{"compound": "HfGe3Si2N8", "space_group": "No. 12", "system": "Ge_{Si}[0] defect, supercell of 28 atoms", "method": "r²SCAN", "mean outward displacement of first-shell atoms from the defect site [Å]": 0.067, "maximum displacement of a host atom from its unrelaxed position [Å]": 0.083}